Computed values

At the DSH level, GaAlB2N4 [R3m] (+0.5% biaxial strain in the (0001) plane) shows a calculated bandgap energy of 4.86 eV.
According to DFT-PBEsol, Al5N2P3 [R3m, #160] (remark: without LO-TO splitting) has a highest optical phonon frequency at Γ of 701 1/cm.
At the DFT (LDA) level, La2SnN [R-3m, #166] (at the lattice parameters of Y2SnN) shows a calculated bandgap energy of 0.00 eV.
At the SevenNet-l3i5+D3(BJ) (machine-learned potential) level, Hf3TeSe2H3I3 [Cm, #8] shows a G_VRH of 28.14 GPa, a Young's modulus E in the Hill approximation of 73.95 GPa, a maximum zone-centre vibrational frequency of the computational cell of 1658 1/cm, an alloy formation enthalpy from the R3m parent compounds HfTeHI and HfSeHI of -1.688 meV/atom and a Hill-averaged Poisson ratio of 0.314.